{"formula": "Al₃As₂Sb", "sg": "P3m1", "xc": "LDA", "lowest Γ-point phonon frequency excluding acoustic modes (imaginary reported as negative) [cm-1]": 51.63}
{"formula": "B1 zirconium(III) nitride", "case": "+3% (111) biaxial strain", "xc": "r²SCAN", "product of resistivity and electron mean free path in the ab plane [10⁻¹⁶ Ω m²]": 7.151, "(ρλ)_c [10⁻¹⁶ Ω m²]": 7.024, "strain energy E_s [meV atom⁻¹]": 28.40, "mean in-plane stress σ_∥ (positive = tensile) [GPa]": 12.68}